With r2SCAN, we obtain for Ti₆IrGa (Pm3̄, no. 200) an imaginary part of the interband dielectric function at 0.5 eV of 75, an imaginary part of the interband dielectric function at 0.75 eV of 56, an imaginary part of the interband dielectric function at 1 eV of 50, an imaginary part of the interband dielectric function at 1.25 eV of 46, an imaginary part of the interband dielectric function at 1.5 eV of 36 and an imaginary part of the interband dielectric function at 2 eV of 24.

Calculations on Gd6H2C3O (C2/m) with r2SCAN yield a magnitude of C_Q(O) of 0.693 MHz and a highest O NQR frequency of 0.207 MHz.

Calculations on In3SbO7 (Cmcm) with r2SCAN yield a number of electrons in occupied 5p states per Sb atom of 1.0, a barycentre of the filled part of the Sb 5p band referenced to the valence band edge E_v of -4.75 eV, a number of electrons in occupied 2p states per O atom of 5.0 and a barycentre of the filled part of the O 2p band referenced to the valence band edge E_v of -2.47 eV.

Calculations on Ca8GaGe2 (C2/m) with r2SCAN yield a ΔH_f of -0.43 eV/atom.

When ZnIn2Te4 (defect chalcopyrite, I-4) is measured, the density is 5.83 g/cm³. Calculations on ZnIn₂Te₄ (zinc indium telluride) (P4̄2m, no. 111) with r2SCAN+rVV10 yield a formation energy relative to the convex hull of 0.0 meV/atom, a cohesive energy E_c of 2.90 eV/atom, a theoretical density of 5.71 g/cm^3 and a heat of formation with spin-orbit effects included of -0.463 eV/atom.

With r2SCAN+rVV10, we obtain for Cu₂HgSiTe₃S (Cm, no. 8) a stiffness matrix element C44 of 33.3 GPa, a stiffness matrix element C55 of 33.3 GPa, a stiffness matrix element C66 of 16.5 GPa, a stiffness matrix element C15 of -0.5 GPa, a stiffness matrix element C25 of -0.6 GPa and a stiffness matrix element C35 of -3.0 GPa.

With r2SCAN+rVV10, we obtain for InAsS₃ (Pnma, no. 62) a mean Bader effective charge Q_B of In of 1.42 e, a mean Bader effective charge Q_B of As of 0.90 e and a mean Bader effective charge Q_B of S of -0.78 e.

Calculations on C12H11IO (P-1) with r2SCAN+rVV10 yield an electron effective mass at 28° from [111] of 1.2 mₑ, an electron effective mass at 2° from [11̄1̄] of 1.7 mₑ and an electron effective mass at 11° from [011̄] of 8.3 mₑ.

With r2SCAN, we obtain for NdPt₂Ge₂ (I4/mmm, no. 139) a Fermi-level density of states of 0.50 per eV per atom.

With r2SCAN+rVV10, we obtain for CeI₂Br₆ (C2/c, no. 15) an atomic volume of 38.5 Å³/atom.

With r2SCAN+U+rVV10, we obtain for FeW₂Cl₁₀ (C2/c, no. 15) a number of electrons in occupied 3d states per Fe atom of 6.2, a barycentre of the filled part of the Fe 3d band referenced to the valence band edge E_v of -3.63 eV, a number of electrons in occupied 5d states per W atom of 4.3, a number of electrons in occupied 3p states per Cl atom of 5.4 and a barycentre of the filled part of the Cl 3p band referenced to the valence band edge E_v of -3.31 eV.

Calculations on NaBaIF₂ (P4mm, no. 99) with r2SCAN shifted to the HSE06 gap + SOC yield an ordinary refractive index at 589 nm of 1.70 and a refractive index at 589 nm for light polarized along c of 1.66.

Calculations on Ba₂SrNp₃N₈ (R3m, no. 160) with r2SCAN yield a saturation magnetisation μ_0M_s of 0.044 T.

With r2SCAN, we obtain for SrInGe (P6₃/mmc, no. 194) an atomic volume of 28.2 Å³/atom.

With r2SCAN, we obtain for La3IrAl3Sn2 (P-62m) a DOS at the Fermi level (SOC included) of 0.28 per eV per atom.

With r2SCAN, we obtain for beta-copper tetraborate a m_h* (∥ b) of 3.2 mₑ and a hole effective mass along c of 40 mₑ.

With r2SCAN, we obtain for BaC₆ (P6₃/mmc, no. 194) a VLT (10 nm film) of 73 %, a spectral width of the hyperbolic regime of 0.56 eV and an average imaginary part of the interband relative permittivity (800–2500 nm) of 6.6.

With r2SCAN, we obtain for SrCaPd (Pnma, no. 62) a CIE 1976 lightness of 76, a colour parameter a* of 3, a b* value of 14 and a colour coordinate C* (CIELAB) of 14.

With r2SCAN, we obtain for ScFe6Al6 (Immm) a local magnetic moment on Sc of -0.26 μB.

With r2SCAN+U, we obtain for EuMn₂O₃ (P3̄m1, no. 164) a number of electrons in occupied 2p states per O atom of 5.1 and a DOS-weighted average of E − E_F over occupied O 2p states of -5.10 eV.

Calculations on Y₂Rh₃PdGe₄ (P4̄m2, no. 115) with r2SCAN yield a Fermi-level density of states of 0.47 per eV per atom.

With r2SCAN+rVV10, we obtain for GaAlSeS (P3m1) an effective mass of electrons of 0.56 mₑ.

With r2SCAN, we obtain for ZrAsS (Immm, no. 71) a volume-specific absorption cross-section σ_abs/V of a small sphere in H₂O (400–700 nm) of 9.1 μm²/μm³ and a volume-specific absorption cross-section σ_abs/V of a small sphere in H₂O (700–1350 nm) of 4.5 μm²/μm³.

Calculations on KTlTeSe₄ (Cm, no. 8) with r2SCAN+rVV10 shifted to the HSE06 gap yield a calculated absorption onset relative to the band gap of 0.28 eV, a direct absorption onset at α = 10 μm⁻¹ of 1.69 eV, a direct absorption coefficient at 589 nm of 14 per μm and a photovoltaic efficiency limit of a 0.5 μm film from direct optical transitions of 24.4 %.